orthorhombic Al4GaP3As2 [No. 44]
functional: rSCAN
remark: doubtful
effective mass of electrons: 0.35 m₀